DFT results

Sr2Pt2Sn (C2/c) by r²SCAN => interband ε2 (0.5 eV) 45, interband ε2 (0.75 eV) 26, interband ε2 (1 eV) 21, interband ε2 (1.25 eV) 16, interband ε2 (1.5 eV) 20, interband ε2 (2 eV) 16
YScMgAg (P4mm) by r²SCAN => interband ε2 (3 eV) 8.1, interband ε2 (5 eV) 6.1
SrAg4Ge2 (Cmmm) by r²SCAN => interband ε2 (0.5 eV) 36, interband ε2 (0.75 eV) 29, interband ε2 (1 eV) 26, interband ε2 (1.25 eV) 16, interband ε2 (1.5 eV) 14, interband ε2 (2 eV) 9.7
AgSnNb2S4 (P-3m1) by r²SCAN => interband ε2 (0.5 eV) 5.5, interband ε2 (0.75 eV) 3.9, interband ε2 (1 eV) 8.2, interband ε2 (1.25 eV) 13, interband ε2 (1.5 eV) 12, interband ε2 (2 eV) 10
CaYPd4Al2 (P-6m2) by r²SCAN => interband ε2 (0.5 eV) 111, interband ε2 (0.75 eV) 41, interband ε2 (1 eV) 16, interband ε2 (1.25 eV) 9.9, interband ε2 (1.5 eV) 7.7, interband ε2 (2 eV) 7.1
In2Sn3Bi2 (Pnnm) by r2SCAN+rVV10 => interband ε2 (3 eV) 8.4, interband ε2 (5 eV) 3.0
EuAu2Si2 (I4/mmm) by r²SCAN => interband ε2 (3 eV) 14, interband ε2 (5 eV) 5.9
Ca3Rh2Pd2As4 (P-3m1) by r²SCAN => interband ε2 (0.5 eV) 19, interband ε2 (0.75 eV) 33, interband ε2 (1 eV) 24, interband ε2 (1.25 eV) 10, interband ε2 (1.5 eV) 7.5, interband ε2 (2 eV) 10
LaRuIrSi2 (I-4m2) by r²SCAN => interband ε2 (0.5 eV) 21, interband ε2 (0.75 eV) 24, interband ε2 (1 eV) 21, interband ε2 (1.25 eV) 12, interband ε2 (1.5 eV) 12, interband ε2 (2 eV) 15
Rh2Au2Zn3 (R-3m) by r²SCAN => interband ε2 (0.5 eV) 32, interband ε2 (0.75 eV) 28, interband ε2 (1 eV) 26, interband ε2 (1.25 eV) 30, interband ε2 (1.5 eV) 28, interband ε2 (2 eV) 21
Ca5PdAu2 (Pbam) by r²SCAN => interband ε2 (0.5 eV) 63, interband ε2 (0.75 eV) 39, interband ε2 (1 eV) 34, interband ε2 (1.25 eV) 29, interband ε2 (1.5 eV) 20, interband ε2 (2 eV) 9.4
Ca2Ni5Si4 (Fmmm) by r²SCAN => interband ε2 (3 eV) 9.1, interband ε2 (5 eV) 7.7
Pd5Au6Zn (Immm) by r²SCAN => interband ε2 (0.5 eV) 49, interband ε2 (0.75 eV) 22, interband ε2 (1 eV) 23, interband ε2 (1.25 eV) 22, interband ε2 (1.5 eV) 20, interband ε2 (2 eV) 16
Ta2Ni2Rh (P4/mbm) by r²SCAN => interband ε2 (0.5 eV) 33, interband ε2 (0.75 eV) 37, interband ε2 (1 eV) 40, interband ε2 (1.25 eV) 34, interband ε2 (1.5 eV) 24, interband ε2 (2 eV) 19
Cu2ZnSi (R-3m) by r²SCAN => interband ε2 (3 eV) 13, interband ε2 (5 eV) 7.6
Hf3Nb2Ga3 (P63/mcm) by r²SCAN => interband ε2 (3 eV) 13, interband ε2 (5 eV) 9.6
PdPtGe4 (Pnc2) by r²SCAN => interband ε2 (3 eV) 19, interband ε2 (5 eV) 10
YMg9Au3 (C2/m) by r²SCAN => interband ε2 (0.5 eV) 124, interband ε2 (0.75 eV) 62, interband ε2 (1 eV) 36, interband ε2 (1.25 eV) 23, interband ε2 (1.5 eV) 20, interband ε2 (2 eV) 18
SrRh6GeAs3 (P-6m2) by r²SCAN => interband ε2 (0.5 eV) 48, interband ε2 (0.75 eV) 34, interband ε2 (1 eV) 22, interband ε2 (1.25 eV) 23, interband ε2 (1.5 eV) 26, interband ε2 (2 eV) 21
La3In2Al4 (C2/m) by r²SCAN => interband ε2 (3 eV) 13, interband ε2 (5 eV) 9.7
CrRhZnGa (F-43m) by r²SCAN => interband ε2 (3 eV) 11, interband ε2 (5 eV) 8.1
Li3Pt2As (I41/amd) by r²SCAN => interband ε2 (3 eV) 12, interband ε2 (5 eV) 5.5
Zr2CuAl5 (Pbam) by r²SCAN => interband ε2 (3 eV) 16, interband ε2 (5 eV) 13
cubic Laves phase EuPt2 by r²SCAN => interband ε2 (0.5 eV) 56, interband ε2 (0.75 eV) 47, interband ε2 (1 eV) 31, interband ε2 (1.25 eV) 21, interband ε2 (1.5 eV) 23, interband ε2 (2 eV) 25
La5Pd2Ga (I4/mcm) by r²SCAN => interband ε2 (3 eV) 8.0, interband ε2 (5 eV) 6.4
HfZrAu2Ga2 (P-6m2) by r²SCAN => interband ε2 (0.5 eV) 0.39, interband ε2 (0.75 eV) 12, interband ε2 (1 eV) 29, interband ε2 (1.25 eV) 21, interband ε2 (1.5 eV) 20, interband ε2 (2 eV) 26
MgAg3Au2 (R32) by r²SCAN => interband ε2 (0.5 eV) 76, interband ε2 (0.75 eV) 45, interband ε2 (1 eV) 43, interband ε2 (1.25 eV) 20, interband ε2 (1.5 eV) 13, interband ε2 (2 eV) 6.2
TiCo2Pd (P4/mmm) by r²SCAN => interband ε2 (0.5 eV) 23, interband ε2 (0.75 eV) 21, interband ε2 (1 eV) 18, interband ε2 (1.25 eV) 26, interband ε2 (1.5 eV) 35, interband ε2 (2 eV) 42
Sn2AsTe (R-3m) by r2SCAN+rVV10 => interband ε2 (0.5 eV) 25, interband ε2 (0.75 eV) 5.0, interband ε2 (1 eV) 3.8, interband ε2 (1.25 eV) 20, interband ε2 (1.5 eV) 57, interband ε2 (2 eV) 35
CuZnSn (F-43m) by r²SCAN => interband ε2 (0.5 eV) 34, interband ε2 (0.75 eV) 29, interband ε2 (1 eV) 12, interband ε2 (1.25 eV) 12, interband ε2 (1.5 eV) 10, interband ε2 (2 eV) 13
RuSbP (P21/c) by r²SCAN => interband ε2 (0.5 eV) 72, interband ε2 (0.75 eV) 38, interband ε2 (1 eV) 23, interband ε2 (1.25 eV) 17, interband ε2 (1.5 eV) 13, interband ε2 (2 eV) 12
MgAgGa2 (P4/mmm) by r²SCAN => interband ε2 (0.5 eV) 43, interband ε2 (0.75 eV) 28, interband ε2 (1 eV) 16, interband ε2 (1.25 eV) 14, interband ε2 (1.5 eV) 23, interband ε2 (2 eV) 22